Computed values

Task: estimate the r2SCAN+SOC result for the point defect Ag_Pt[0] (site 3 of 5) in Zn3AgPt12 (P4/mmm, #123) (32 atoms per supercell, pure elements as reference) (remark: doubtful: it includes the strain energy of another functional's geometry).
Answer: formation energy 0.5 eV

Task: estimate the r2SCAN+SOC result for the (110) face of ZrHfCSi (P4/mmm, #123) (12.5-Å-thick slab).
Answer: density of states within about 0.2 eV of the Fermi level 0.202 states/eV per atom

Q: What does PBEsol give for the point defect Al_Sn in cotunnite-type SnCl2 (1 out of 8) (remark: doubtful: it includes the strain energy of another functional's geometry)?
A: The substitution energy is 0.1 eV.

Task: estimate the AM05 result for the (010) face of ZrCu2Na2S4 (C2/m, #12) (7.4-Å-thick slab) (remark: doubtful: it includes the strain energy of another functional's geometry).
Answer: surface energy 0.7 J/m2

Q: What does BEEF-vdW give for V substituting for Si in Bi4Si3O12 (I-43d) (1 in 6)?
A: The substitution energy is 1.6 eV.

Task: estimate the PBEsol result for the point defect Va_Nb[0] in Ru2VNb (P4/mmm, #123) (32 atoms per supercell, pure elements as reference).
Answer: formation energy 2.7 eV

Q: What does MACE-MPA-0 (machine-learned potential) give for the point defect S_O in rutile-type IrO2 (1 out of 16)?
A: The substitution energy is 2.1 eV.

Task: estimate the N12 result for the point defect Pt_Pd in Pd6S (P-31c, #163) (1 out of 36).
Answer: density of states within about 0.4 eV of the Fermi level 0.680 states/eV per atom

Task: estimate the PBEsol result for the (100) face of AlTaB (Cmcm, #63) (6.6-Å-thick slab).
Answer: work function 4.6 eV

Q: What does r²SCAN give for the (010) face of RhFeS4 (P21/c, #14) (8.2-Å-thick slab)?
A: The work function is 4.8 eV.

Q: What does LDA give for Al2InAs3 (Cc, #9)?
A: The electron effective mass is 0.06 m_e.

Q: What does HSE06 give for the point defect K_Na[0] in Li2NaKS2 (P4mm, #99) (24 atoms per supercell, pure elements as reference) (remark: doubtful: it includes the strain energy of another functional's geometry)?
A: The formation energy is -0.1 eV.

Q: What does WC give for the (100) face of ordered In0.5Al0.5S (C2, #5) (20.0-Å-thick slab)?
A: The electron affinity is 3.4 eV.

Task: estimate the r²SCAN result for the (11-20) face of Al3Cu2Ta3 (P3m1, #156) (10.9-Å-thick slab).
Answer: mean distance to the nearest neighbour 2.546 Å, distance between the film's outermost nuclei 8.912 Å and shortest distance between two atoms 2.441 Å

Task: estimate the r²SCAN result for La6Sc3Pd2Ir10Sb9 (C2) (middle pair).
Answer: shortest distance between the two Pd atoms 4.339 Å

Q: What does TASK give for the (110) surface of MgScNi (P4/mmm) (6.7 Å film)?
A: The density of states within about 0.2 eV of the Fermi level is 0.565 states/eV per atom.

Q: What does PBEsol give for the (010) face of Cu2Au4Ba3 (C2/m, #12) (4.6-Å-thick slab)?
A: The density of states within about 0.2 eV of the Fermi level is 0.432 states/eV per atom.

Q: What does r²SCAN give for a neutral Pb vacancy (next to 4 S and 2 Se) in Pb3Sn2SSe4 (I4/mmm) (30-atom cell) (remark: doubtful: the cell, or its vacuum, may be too small for this result)?
A: The mean outward shift of the defect site's first shell of neighbours is 0.018 Å.

Task: estimate the optB88-vdW result for the point defect Sb_Ta in Ta2HfK3O9 (P-3m1, #164) (1 out of 6).
Answer: density of states within about 0.4 eV of the Fermi level 0.386 states/eV per atom

Q: What does r²SCAN give for the (110) face of SnRbCl2I (P-1, #2) (18.4-Å-thick slab)?
A: The surface energy is 0.1 J/m2.

Task: estimate the HSE06 result for the (001) surface of BaTeS3 (Pnma) (22.0 Å film).
Answer: mean distance to the nearest neighbour 2.534 Å, distance between the film's outermost nuclei 20.93 Å and shortest distance between two atoms 2.341 Å

Measurements on undoped MgTi2O5 (pseudobrookite, Cmcm) find a band gap of 3.4 eV.
Task: estimate the HSE06 result for Ag substituting for Ti in karrooite (MgTi2O5) (Cmcm) (1 in 12).
Answer: theoretical widest gap near the Fermi level 1.728 eV, theoretical gap between filled and empty levels 1.676 eV, net spin moment of the cell 1 μB and largest spin moment on one atom 0.356 μB

Task: estimate the PBEsol result for a (110) slab of AgAu8 (thickness ≈ 12 Å, indexed as {100} in the underlying cubic cell).
Answer: density of states within about 0.2 eV of the Fermi level 0.323 states/eV per atom

Task: estimate the SCAN+rVV10 result for Au3Sb2 (P-3m1, #164) (remark: doubtful: it includes the strain energy of another functional's geometry).
Answer: formation energy 0.0 eV/atom